{"formula": "Cl6Cs2NaRh", "sg": "Fm-3m, #225", "xc": "r²SCAN+rVV10", "mean Bader basin volume (Cs) [Å³]": 34.9, "mean Bader basin volume (Na) [Å³]": 8.9, "mean Bader basin volume (Rh) [Å³]": 13.2, "mean Bader basin volume (Cl) [Å³]": 28.8}
{"formula": "C15H10N2OS", "sg": "P-1", "xc": "r²SCAN+rVV10", "mean Bader basin volume (C) [Å³]": 10.2, "mean Bader basin volume (H) [Å³]": 6.4, "mean Bader basin volume (O) [Å³]": 13.9, "mean Bader basin volume (N) [Å³]": 19.3, "mean Bader basin volume (S) [Å³]": 25.4}
{"formula": "Au2BaS3SeSn", "sg": "P1, #1", "xc": "r²SCAN+rVV10", "mean Bader basin volume (Ba) [Å³]": 28.4, "mean Bader basin volume (Au) [Å³]": 26.6, "mean Bader basin volume (Sn) [Å³]": 18.3, "mean Bader basin volume (Se) [Å³]": 30.5, "mean Bader basin volume (S) [Å³]": 27.6}
{"formula": "Mn4ScZr", "sg": "F-43m, #216", "xc": "DFT (r2SCAN)", "mean Bader basin volume (Sc) [Å³]": 11.6, "mean Bader basin volume (Zr) [Å³]": 16.7, "mean Bader basin volume (Mn) [Å³]": 17.6}
{"formula": "PtSn3Y3", "sg": "C2/m, #12", "xc": "DFT (r2SCAN)", "mean Bader basin volume (Y) [Å³]": 17.4, "mean Bader basin volume (Pt) [Å³]": 28.4, "mean Bader basin volume (Sn) [Å³]": 31.9}
{"formula": "Al3Ga4Y2", "sg": "Cmce, #64", "xc": "DFT (r2SCAN)", "mean Bader basin volume (Y) [Å³]": 16.5, "mean Bader basin volume (Ga) [Å³]": 24.8, "mean Bader basin volume (Al) [Å³]": 12.9}
{"formula": "BLuRh3", "sg": "Pm-3m, #221", "xc": "DFT (r2SCAN)", "mean Bader basin volume (Lu) [Å³]": 13.1, "mean Bader basin volume (Rh) [Å³]": 17.2, "mean Bader basin volume (B) [Å³]": 6.3}
{"formula": "BiKZn", "sg": "P6_3/mmc, #194", "xc": "r²SCAN+rVV10", "mean Bader basin volume (K) [Å³]": 23.3, "mean Bader basin volume (Zn) [Å³]": 25.0, "mean Bader basin volume (Bi) [Å³]": 49.6}
{"formula": "O12Rb2SnTe3", "sg": "R-3m, #166", "xc": "DFT (r2SCAN)", "mean Bader basin volume (Rb) [Å³]": 27.8, "mean Bader basin volume (Sn) [Å³]": 9.6, "mean Bader basin volume (Te) [Å³]": 8.3, "mean Bader basin volume (O) [Å³]": 14.6}
{"formula": "C11H13N5O6", "sg": "P-1", "xc": "r²SCAN+rVV10", "mean Bader basin volume (C) [Å³]": 9.6, "mean Bader basin volume (H) [Å³]": 5.1, "mean Bader basin volume (O) [Å³]": 16.6, "mean Bader basin volume (N) [Å³]": 10.2}
{"formula": "Fe2HfSc", "sg": "P4/mmm, #123", "xc": "DFT (r2SCAN)", "mean Bader basin volume (Sc) [Å³]": 11.4, "mean Bader basin volume (Hf) [Å³]": 14.7, "mean Bader basin volume (Fe) [Å³]": 19.6}
{"formula": "H7LiO16S4", "sg": "P1, #1", "xc": "r²SCAN+rVV10", "mean Bader basin volume (Li) [Å³]": 3.1, "mean Bader basin volume (H) [Å³]": 1.3, "mean Bader basin volume (S) [Å³]": 3.5, "mean Bader basin volume (O) [Å³]": 15.9}
{"formula": "AlFe4Ti", "sg": "F-43m, #216", "xc": "DFT (r2SCAN)", "mean Bader basin volume (Ti) [Å³]": 10.4, "mean Bader basin volume (Fe) [Å³]": 13.9, "mean Bader basin volume (Al) [Å³]": 10.5}
{"formula": "As2CrO7Zn", "sg": "P2_1/c, #14", "xc": "r²SCAN+U", "mean Bader basin volume (Zn) [Å³]": 9.3, "mean Bader basin volume (Cr) [Å³]": 11.6, "mean Bader basin volume (As) [Å³]": 7.5, "mean Bader basin volume (O) [Å³]": 14.3}
{"formula": "Au6CaGe2", "sg": "P4/mmm, #123", "xc": "DFT (r2SCAN)", "mean Bader basin volume (Ca) [Å³]": 14.2, "mean Bader basin volume (Au) [Å³]": 20.5, "mean Bader basin volume (Ge) [Å³]": 17.7}
{"formula": "TlCdAsTe3", "sg": "P21/m", "xc": "r²SCAN+rVV10", "mean Bader basin volume (Tl) [Å³]": 31.3, "mean Bader basin volume (Cd) [Å³]": 21.0, "mean Bader basin volume (As) [Å³]": 21.3, "mean Bader basin volume (Te) [Å³]": 38.0}
{"formula": "CrNi6Zn", "sg": "P4/mmm, #123", "xc": "DFT (r2SCAN)", "mean Bader basin volume (Cr) [Å³]": 9.6, "mean Bader basin volume (Ni) [Å³]": 11.2, "mean Bader basin volume (Zn) [Å³]": 10.5}
{"formula": "Mo9S11Tl2", "sg": "R-3, #148", "xc": "DFT (r2SCAN)", "mean Bader basin volume (Tl) [Å³]": 30.6, "mean Bader basin volume (Mo) [Å³]": 13.5, "mean Bader basin volume (S) [Å³]": 24.5}
{"formula": "Ag4La2Mg3", "sg": "Cmce, #64", "xc": "DFT (r2SCAN)", "mean Bader basin volume (La) [Å³]": 25.6, "mean Bader basin volume (Mg) [Å³]": 8.4, "mean Bader basin volume (Ag) [Å³]": 33.5}
{"formula": "IrPdY2", "sg": "P4/mmm, #123", "xc": "DFT (r2SCAN)", "mean Bader basin volume (Y) [Å³]": 14.6, "mean Bader basin volume (Ir) [Å³]": 27.5, "mean Bader basin volume (Pd) [Å³]": 26.2}
{"formula": "AlCu6Sc", "sg": "Pm-3, #200", "xc": "DFT (r2SCAN)", "mean Bader basin volume (Sc) [Å³]": 9.8, "mean Bader basin volume (Cu) [Å³]": 14.4, "mean Bader basin volume (Al) [Å³]": 8.2}
{"formula": "F4MnSn", "sg": "P-1, #2", "xc": "r²SCAN+U", "mean Bader basin volume (Mn) [Å³]": 10.1, "mean Bader basin volume (Sn) [Å³]": 21.0, "mean Bader basin volume (F) [Å³]": 14.1}
{"formula": "C12H12BBrCdN8", "sg": "P4/n, #85", "xc": "r²SCAN+rVV10", "mean Bader basin volume (Cd) [Å³]": 15.8, "mean Bader basin volume (B) [Å³]": 1.4, "mean Bader basin volume (C) [Å³]": 9.9, "mean Bader basin volume (N) [Å³]": 13.0, "mean Bader basin volume (H) [Å³]": 6.1, "mean Bader basin volume (Br) [Å³]": 44.5}
{"formula": "Cl8In2NpPb", "sg": "P2/m, #10", "xc": "r²SCAN+U", "mean Bader basin volume (Pb) [Å³]": 25.8, "mean Bader basin volume (In) [Å³]": 32.5, "mean Bader basin volume (Np) [Å³]": 18.6, "mean Bader basin volume (Cl) [Å³]": 34.8}